Computed values

## substitutional Al on an Ga site with added H near the amorphous HfO2/amorphous InGa3Zn2O8 interface, distance from interface 1 into the amorphous InGa3Zn2O8: 3.0 Å
r2SCAN results
remark: one site in one model; shallow levels aren't counted
only stable charge state within the gap of amorphous InGa3Zn2O8: 1 e